monoclinic SnSi₅C₆ (C2, No. 5)
functional: LDA
hole conductivity effective mass (directional harmonic mean): 0.536 m0

monoclinic Al₂PAs (Pm, No. 6)
functional: revPBE
hole conductivity effective mass (directional harmonic mean): 0.302 m0